First-principles data

According to DFT (r2SCAN), face-centered cubic Ir has a reflectivity for light of wavelength 450 nm of 75 %, a reflectivity for light of wavelength 550 nm of 73 %, a reflectivity for light of wavelength 633 nm of 74 % and a reflectivity for light of wavelength 650 nm of 74 %.
According to DFT (r2SCAN), CoAl2 (Fddd) has a reflectivity for light of wavelength 450 nm of 41 %, a reflectivity for light of wavelength 550 nm of 42 %, a reflectivity for light of wavelength 633 nm of 46 % and a reflectivity for light of wavelength 650 nm of 46 %.
At the DFT (r2SCAN) level, orthorhombic Zr3Rh4Cu (No. 47) shows a reflectivity for light of wavelength 450 nm of 51 %, a reflectivity for light of wavelength 550 nm of 53 %, a reflectivity for light of wavelength 633 nm of 51 % and a reflectivity for light of wavelength 650 nm of 52 %.
At the DFT (r2SCAN) level, tetragonal TiPd2 (No. 139) shows a reflectivity for light of wavelength 450 nm of 52 %, a reflectivity for light of wavelength 550 nm of 51 %, a reflectivity for light of wavelength 633 nm of 49 % and a reflectivity for light of wavelength 650 nm of 49 %.
According to DFT (r2SCAN), rhombohedral Sc2SeS (No. 160) has a reflectivity for light of wavelength 450 nm of 20 %, a reflectivity for light of wavelength 550 nm of 40 %, a reflectivity for light of wavelength 633 nm of 56 % and a reflectivity for light of wavelength 650 nm of 59 %.
According to DFT (r2SCAN), tetragonal CoNi4Ga5 (No. 123) has a reflectivity for light of wavelength 450 nm of 42 %, a reflectivity for light of wavelength 550 nm of 41 %, a reflectivity for light of wavelength 633 nm of 41 % and a reflectivity for light of wavelength 650 nm of 42 %.
At the DFT (r2SCAN) level, Ca3InAs2N (Immm) shows a reflectivity for light of wavelength 450 nm of 41 %, a reflectivity for light of wavelength 550 nm of 32 %, a reflectivity for light of wavelength 633 nm of 30 % and a reflectivity for light of wavelength 650 nm of 30 %.
At the DFT (r2SCAN) level, CaPdSb (P-6m2) shows a reflectivity for light of wavelength 450 nm of 52 %, a reflectivity for light of wavelength 550 nm of 46 %, a reflectivity for light of wavelength 633 nm of 31 % and a reflectivity for light of wavelength 650 nm of 28 %.
At the DFT (r2SCAN) level, hexagonal Y3NiHg2In3 (No. 189) shows a reflectivity for light of wavelength 450 nm of 50 %, a reflectivity for light of wavelength 550 nm of 47 %, a reflectivity for light of wavelength 633 nm of 54 % and a reflectivity for light of wavelength 650 nm of 57 %.
At the DFT (r2SCAN) level, tetragonal YPd12Bi3 (No. 123) shows a reflectivity for light of wavelength 450 nm of 59 %, a reflectivity for light of wavelength 550 nm of 62 %, a reflectivity for light of wavelength 633 nm of 62 % and a reflectivity for light of wavelength 650 nm of 62 %.
At the DFT (r2SCAN) level, cubic Laves phase TiCo2 shows a reflectivity for light of wavelength 450 nm of 57 %, a reflectivity for light of wavelength 550 nm of 52 %, a reflectivity for light of wavelength 633 nm of 63 % and a reflectivity for light of wavelength 650 nm of 64 %.
At the DFT (r2SCAN) level, tetragonal Rh2PdPt3 (No. 123) shows a reflectivity for light of wavelength 450 nm of 74 %, a reflectivity for light of wavelength 550 nm of 77 %, a reflectivity for light of wavelength 633 nm of 79 % and a reflectivity for light of wavelength 650 nm of 79 %.
At the DFT (r2SCAN) level, cubic Co2TiSi (No. 225) shows a reflectivity for light of wavelength 450 nm of 55 %, a reflectivity for light of wavelength 550 nm of 47 %, a reflectivity for light of wavelength 633 nm of 43 % and a reflectivity for light of wavelength 650 nm of 42 %.
At the DFT (r2SCAN) level, orthorhombic Y3RhPt2ZnIn2 (No. 38) shows a reflectivity for light of wavelength 450 nm of 50 %, a reflectivity for light of wavelength 550 nm of 40 %, a reflectivity for light of wavelength 633 nm of 47 % and a reflectivity for light of wavelength 650 nm of 48 %.
At the DFT (r2SCAN) level, MgPd6As (P4/mmm) shows a reflectivity for light of wavelength 450 nm of 65 %, a reflectivity for light of wavelength 550 nm of 64 %, a reflectivity for light of wavelength 633 nm of 63 % and a reflectivity for light of wavelength 650 nm of 63 %.
According to DFT (r2SCAN), hexagonal YMgZn2 (No. 194) has a reflectivity for light of wavelength 450 nm of 51 %, a reflectivity for light of wavelength 550 nm of 56 %, a reflectivity for light of wavelength 633 nm of 57 % and a reflectivity for light of wavelength 650 nm of 57 %.
According to DFT (r2SCAN), Ag3In (Pmm2) has a reflectivity for light of wavelength 450 nm of 70 %, a reflectivity for light of wavelength 550 nm of 78 %, a reflectivity for light of wavelength 633 nm of 80 % and a reflectivity for light of wavelength 650 nm of 81 %.
According to DFT (r2SCAN), Sc6MgNi5 (Cmmm) has a reflectivity for light of wavelength 450 nm of 42 %, a reflectivity for light of wavelength 550 nm of 35 %, a reflectivity for light of wavelength 633 nm of 36 % and a reflectivity for light of wavelength 650 nm of 37 %.
At the DFT (r2SCAN) level, tetragonal Pd7SnP2 (No. 139) shows a reflectivity for light of wavelength 450 nm of 46 %, a reflectivity for light of wavelength 550 nm of 55 %, a reflectivity for light of wavelength 633 nm of 58 % and a reflectivity for light of wavelength 650 nm of 59 %.
According to DFT (r2SCAN), orthorhombic Mg2NiRuGe2 (No. 72) has a reflectivity for light of wavelength 450 nm of 38 %, a reflectivity for light of wavelength 550 nm of 46 %, a reflectivity for light of wavelength 633 nm of 52 % and a reflectivity for light of wavelength 650 nm of 52 %.
According to DFT (r2SCAN), LaRhSb (Pnma) has a reflectivity for light of wavelength 450 nm of 44 %, a reflectivity for light of wavelength 550 nm of 42 %, a reflectivity for light of wavelength 633 nm of 40 % and a reflectivity for light of wavelength 650 nm of 40 %.
According to DFT (r2SCAN), ScPt2Ga2 (P21/m) has a reflectivity for light of wavelength 450 nm of 49 %, a reflectivity for light of wavelength 550 nm of 48 %, a reflectivity for light of wavelength 633 nm of 46 % and a reflectivity for light of wavelength 650 nm of 46 %.
According to DFT (r2SCAN), tetragonal Nb4VW5 (No. 123) has a reflectivity for light of wavelength 450 nm of 55 %, a reflectivity for light of wavelength 550 nm of 56 %, a reflectivity for light of wavelength 633 nm of 58 % and a reflectivity for light of wavelength 650 nm of 60 %.
According to DFT (r2SCAN), tetragonal NiPd2Zn4 (No. 139) has a reflectivity for light of wavelength 450 nm of 49 %, a reflectivity for light of wavelength 550 nm of 65 %, a reflectivity for light of wavelength 633 nm of 68 % and a reflectivity for light of wavelength 650 nm of 69 %.